nitrided SiO2 on the polar faces of 4H-SiC, C atom (bonded to 2 H at 1.08 to 1.10 Å and 2 Si at 1.96 to 1.99 Å; bonded to the added H; 0.7 Å into the amorphous SiO2 from the interface at the Si face (0001) of 4H-SiC) at interstitial H (charge +1; 1.1 Å into the amorphous SiO2 from the interface at the Si face (0001) of 4H-SiC) in a stack | r2SCAN ΔSCF on HSE06 geometries (remark: atoms' shifts narrowly missed their lab check; one small model of the interface) | core-level C 1s binding-energy shift (relative to the same atom without the defect): 0.51 eV
bare Si(100), with buckled dimers (p(2×2)), C atom (bonded to 2 H, N and C) of intact adsorbed EtNH2, coverage 0.85 per nm² | PBEsol ΔSCF on r2SCAN+rVV10 geometries (remark: not checked against measurements) | core-level C 1s binding-energy shift (relative to C bonded to 2 H, N and C in gaseous EtNH2): 0.02 eV
amorphous HfO$_{2}$ bearing 6.7 fluorine atoms per square nanometer, C atom (bonded to 2 H, C and S) of intact adsorbed EtSH, coverage 0.84 per nm² | PBEsol ΔSCF on r2SCAN+rVV10 geometries (remark: not checked against measurements; one small patch, and a learned potential made the glass; the surface is metastable, as it has a lower form) | core-level C 1s binding-energy shift (relative to C bonded to 2 H, C and S in gaseous EtSH): -0.13 eV
bare Ir(111), C atom (in C4H10AlO; bonded to 3 H and C; one of 2 alike) of the adsorbed product of the step AlMe2(OiPr) → AlMe(OiPr)* + Me*, coverage 0.98 per nm² | r2SCAN ΔSCF on r2SCAN+rVV10 geometries (remark: not checked against measurements; the product may have lower forms) | core-level C 1s binding-energy shift (relative to C bonded to 3 H and C in gaseous AlMe2(OiPr), after adding the adsorbate-free surface's work function): -0.57 eV | initial-state part of the C 1s shift (relative to C bonded to 3 H and C in gaseous AlMe2(OiPr), after adding the adsorbate-free surface's work function): 1.28 eV | final-state (screening) part of the C 1s shift (relative to C bonded to 3 H and C in gaseous AlMe2(OiPr), after adding the adsorbate-free surface's work function): -1.85 eV
α-cristobalite SiO$_{2}$(101) with 4.9 Q³ silanols/nm², C atom (in a molecule with no bond to the surface; bonded to H and 2 C; one of 2 alike) of intact adsorbed Ni(acac)2, coverage 0.61 per nm² | r2SCAN ΔSCF on r2SCAN+rVV10 geometries (remark: not checked against measurements) | core-level C 1s binding-energy shift (relative to C bonded to H and 2 C in gaseous Ni(acac)2): 0.50 eV | initial-state part of the C 1s shift (relative to C bonded to H and 2 C in gaseous Ni(acac)2): 1.00 eV | final-state (screening) part of the C 1s shift (relative to C bonded to H and 2 C in gaseous Ni(acac)2): -0.50 eV
pristine Mo(110), C atom (bonded to H, 2 C and Ni) of intact adsorbed NiCp2, coverage 0.89 per nm² | PBEsol ΔSCF on r2SCAN+rVV10 geometries (remark: not checked against measurements; partly dissociated, with a bond stretched by over 18%; at best metastable, as a reacted form is lower) | core-level C 1s binding-energy shift (relative to C bonded to 4 H in gaseous CH4, after adding the adsorbate-free surface's work function): -1.86 eV
β-Si$_{3}$N$_{4}$(0001) surface with 6.0 F and 6.0 NH per nm², C atom (in C2H5; bonded to 3 H and C) of reacted AlEt3 (split into C4H10AlF (with F from the slab, on F) and C2H5 (on Si)), coverage 0.67 per nm² | HSE06 ΔSCF on r2SCAN+rVV10 geometries (remark: not checked against measurements; other products may be lower) | core-level C 1s binding-energy shift (relative to C bonded to 3 H and C in gaseous AlEt3): -0.09 eV
hydroxylated bixbyite In2O3(111), with 3.4 bridging OH per nm², C atom (in C2H3O2; bonded to 2 O and C) of the adsorbed product of the step OH* + AcOH → OAc* + H2O, coverage 0.56 per nm² | PBEsol ΔSCF on r2SCAN+rVV10 geometries (remark: not checked against measurements; the product may have lower forms; less sure, as electrons probably drifted into a level that the hole pulls down) | core-level C 1s binding-energy shift (relative to C bonded to 2 O and C in gaseous AcOH): -2.33 eV
bare Cu(111), C atom (bonded to 2 H, N and C) of intact adsorbed HNEtMe, coverage 1.14 per nm² | r2SCAN ΔSCF on r2SCAN+rVV10 geometries (remark: not checked against measurements; the hole is probably overscreened in this small cell) | core-level C 1s binding-energy shift (relative to C bonded to 2 H, N and C in gaseous HNEtMe, after adding the adsorbate-free surface's work function): -0.52 eV | final-state (screening) part of the C 1s shift (relative to C bonded to 2 H, N and C in gaseous HNEtMe, after adding the adsorbate-free surface's work function): -2.18 eV
hydroxylated (0001) surface of α-Al$_{2}$O$_{3}$ with a bridging OH density of 15.3 nm⁻², C atom (in a molecule with no bond to the surface; bonded to 2 H, N and C; one of 8 alike) of intact adsorbed Hf(NEt2)4, coverage 0.73 per nm² | PBEsol ΔSCF on r2SCAN+rVV10 geometries (remark: not checked against measurements) | core-level C 1s binding-energy shift (relative to C bonded to 2 H, N and C in gaseous Hf(NEt2)4, a mean over 8 such atoms): -0.78 eV
hydroxylated wz-ZnO(0001) (5.6 μ-OH nm⁻²), C atom (in C2H5OZn; bonded to 3 H and C) of the adsorbed product of the step O-ZnEt* + H2O2 → O-Zn(OEt)* + H2O (earlier: ZnEt2 binds at O-H and loses Et as C2H6), coverage 0.92 per nm² | r2SCAN ΔSCF on r2SCAN+rVV10 geometries (remark: not checked against measurements; the slab has an unscreened polarization field; the product may have lower forms) | core-level C 1s binding-energy shift (relative to C bonded to 3 H and C in gaseous ZnEt2): -2.16 eV | initial-state part of the C 1s shift (relative to C bonded to 3 H and C in gaseous ZnEt2): -1.18 eV | final-state (screening) part of the C 1s shift (relative to C bonded to 3 H and C in gaseous ZnEt2): -0.98 eV
Ru(0001) surface with a 1/4 ML p(2×2) oxygen adlayer in hcp hollow sites, C atom (bonded to H, 2 C and Ru; one of 7 alike) of intact adsorbed Ru(EtCp)2, coverage 0.99 per nm² | r2SCAN ΔSCF on r2SCAN+rVV10 geometries (remark: not checked against measurements; the hole is probably overscreened in this small cell) | core-level C 1s binding-energy shift (relative to C bonded to H, 2 C and Ru in gaseous Ru(EtCp)2, a mean over 7 such atoms, after adding the adsorbate-free surface's work function): 0.09 eV | final-state (screening) part of the C 1s shift (relative to C bonded to H, 2 C and Ru in gaseous Ru(EtCp)2, a mean over 7 such atoms, after adding the adsorbate-free surface's work function): -1.30 eV